CrSeS (P-3m1) / r2SCAN+SOC / magneto-crystalline anisotropy energy density K_MCA 0.21 MJ/m³ / anisotropy energy E_ani 0.072 meV per magnetic atom
InCrO3 (R-3, No. 148) / r2SCAN+SOC / magneto-crystalline anisotropy energy density K_MCA -0.028 MJ/m³ / anisotropy energy E_ani -0.0099 meV per magnetic atom
CoNi3Rh2 (C2/m) / r2SCAN+SOC / magneto-crystalline anisotropy energy density K_MCA 0.68 MJ/m³ / anisotropy energy E_ani 0.076 meV per magnetic atom / magnetic anisotropy field HK 1.7 T / hardness parameter κ 0.92 / upper bound on (BH)_max 201 kJ/m³
Nb5Mo4Co (P4/mmm, No. 123) / r2SCAN+SOC / magneto-crystalline anisotropy energy density K_MCA 0.073 MJ/m³ / anisotropy energy E_ani 0.075 meV per magnetic atom
Fe6GeSi (P4/mmm, No. 123) / r2SCAN+SOC / magneto-crystalline anisotropy energy density K_MCA 1.24 MJ/m³ / anisotropy energy E_ani 0.12 meV per magnetic atom / magnetic anisotropy field HK 1.7 T / hardness parameter κ 0.69 / upper bound on (BH)_max 641 kJ/m³
PdVS2 (R-3m) / r2SCAN+SOC / magneto-crystalline anisotropy energy density K_MCA 0.036 MJ/m³ / anisotropy energy E_ani 0.015 meV per magnetic atom
Mn4CoPt15 (P4/mmm, No. 123) / r2SCAN+SOC / magneto-crystalline anisotropy energy density K_MCA 0.43 MJ/m³ / anisotropy energy E_ani 0.16 meV per magnetic atom / magnetic anisotropy field HK 1.3 T / hardness parameter κ 0.86 / upper bound on (BH)_max 146 kJ/m³
Ni6Pt (C2/m) / r2SCAN+SOC / magneto-crystalline anisotropy energy density K_MCA 0.44 MJ/m³ / anisotropy energy E_ani 0.037 meV per magnetic atom / magnetic anisotropy field HK 1.5 T / hardness parameter κ 1.03 / upper bound on (BH)_max 104 kJ/m³
Ni3RhIr2 (Fddd) / r2SCAN+SOC / magneto-crystalline anisotropy energy density K_MCA 0.11 MJ/m³ / anisotropy energy E_ani 0.024 meV per magnetic atom / net spin magnetization 0.15 T
LaCo6Sn4 (P-6m2, No. 187) / r2SCAN+SOC / magneto-crystalline anisotropy energy density K_MCA 0.45 MJ/m³ / anisotropy energy E_ani 0.091 meV per magnetic atom / magnetic anisotropy field HK 2.1 T / hardness parameter κ 1.39 / upper bound on (BH)_max 58 kJ/m³
CrNi2Pd6 (Fmmm) / r2SCAN+SOC / magneto-crystalline anisotropy energy density K_MCA 0.054 MJ/m³ / anisotropy energy E_ani 0.014 meV per magnetic atom
Fe5Co (P-3m1, No. 164) / r2SCAN+SOC / magneto-crystalline anisotropy energy density K_MCA -0.15 MJ/m³ / anisotropy energy E_ani -0.011 meV per magnetic atom
ZrTi4Se8 (R-3m, No. 166) / r2SCAN+SOC / magneto-crystalline anisotropy energy density K_MCA -0.014 MJ/m³ / anisotropy energy E_ani -0.0061 meV per magnetic atom
Y3NbFe8 (R3m, No. 160) / r2SCAN+SOC / magneto-crystalline anisotropy energy density K_MCA 0.14 MJ/m³ / anisotropy energy E_ani 0.019 meV per magnetic atom / magnetic anisotropy field HK 0.42 T / hardness parameter κ 0.49 / upper bound on (BH)_max 149 kJ/m³
FeCoPt (Imm2) / r2SCAN+SOC / magneto-crystalline anisotropy energy density K_MCA 1.83 MJ/m³ / anisotropy energy E_ani 0.22 meV per magnetic atom / magnetic anisotropy field HK 2.9 T / hardness parameter κ 0.94 / upper bound on (BH)_max 515 kJ/m³
NiPd4Zn (P4/mmm, No. 123) / r2SCAN+SOC / magneto-crystalline anisotropy energy density K_MCA -0.56 MJ/m³ / anisotropy energy E_ani -0.29 meV per magnetic atom
MnSi2O5 (C2/c) / r2SCAN+SOC / magneto-crystalline anisotropy energy density K_MCA 0.046 MJ/m³ / anisotropy energy E_ani 0.022 meV per magnetic atom
KLiFe2P2 (P4mm, No. 99) / r2SCAN+SOC / magneto-crystalline anisotropy energy density K_MCA 0.091 MJ/m³ / anisotropy energy E_ani 0.032 meV per magnetic atom
Sr2FeSbO6 (P-1, No. 2) / r2SCAN+SOC / magneto-crystalline anisotropy energy density K_MCA 0.014 MJ/m³
Co2FePdSe6 (R3, No. 146) / r2SCAN+SOC / magneto-crystalline anisotropy energy density K_MCA 0.46 MJ/m³ / anisotropy energy E_ani 0.17 meV per magnetic atom / magnetic anisotropy field HK 5.5 T / hardness parameter κ 3.62 / upper bound on (BH)_max 9 kJ/m³
VNiRhIr (Pmmm, No. 47) / r2SCAN+SOC / magneto-crystalline anisotropy energy density K_MCA 0.21 MJ/m³ / anisotropy energy E_ani 0.022 meV per magnetic atom
La2MnAuN (P4/mmm, No. 123) / r2SCAN+SOC / magneto-crystalline anisotropy energy density K_MCA 0.51 MJ/m³ / anisotropy energy E_ani 0.34 meV per magnetic atom
Zn4MnSe4S (Imm2, No. 44) / r2SCAN+SOC / magneto-crystalline anisotropy energy density K_MCA 0.012 MJ/m³ / anisotropy energy E_ani 0.017 meV per magnetic atom
Cs2MnSe3 (Cmcm, No. 63) / r2SCAN+SOC / magneto-crystalline anisotropy energy density K_MCA 0.20 MJ/m³ / anisotropy energy E_ani 0.24 meV per magnetic atom
ScCoIn2 (Cmcm, No. 63) / r2SCAN+SOC / magneto-crystalline anisotropy energy density K_MCA 0.099 MJ/m³ / anisotropy energy E_ani 0.047 meV per magnetic atom
VMn6Ge (P4/mmm, No. 123) / r2SCAN+SOC / magneto-crystalline anisotropy energy density K_MCA -0.026 MJ/m³ / anisotropy energy E_ani -0.0027 meV per magnetic atom
Sc3Fe2Ga6 (Pnma, No. 62) / r2SCAN+SOC / magneto-crystalline anisotropy energy density K_MCA 0.11 MJ/m³ / anisotropy energy E_ani 0.059 meV per magnetic atom
TiMnNi2Pt2Al2 (P-4m2, No. 115) / r2SCAN+SOC / magneto-crystalline anisotropy energy density K_MCA -3.53 MJ/m³ / anisotropy energy E_ani -2.4 meV per magnetic atom
ZnMnWO6 (P42nm) / r2SCAN+SOC / magneto-crystalline anisotropy energy density K_MCA -0.11 MJ/m³ / anisotropy energy E_ani -0.063 meV per magnetic atom
KLiMnN2 (C2/m, No. 12) / r2SCAN+SOC / magneto-crystalline anisotropy energy density K_MCA 0.13 MJ/m³ / anisotropy energy E_ani 0.054 meV per magnetic atom
VRh (Cmmm, No. 65) / r2SCAN+SOC / magneto-crystalline anisotropy energy density K_MCA 0.056 MJ/m³ / anisotropy energy E_ani 0.0095 meV per magnetic atom
Fe6GaSi (P4/mmm, No. 123) / r2SCAN+SOC / magneto-crystalline anisotropy energy density K_MCA 0.089 MJ/m³ / anisotropy energy E_ani 0.0087 meV per magnetic atom / magnetic anisotropy field HK 0.12 T / hardness parameter κ 0.19 / upper bound on (BH)_max 165 kJ/m³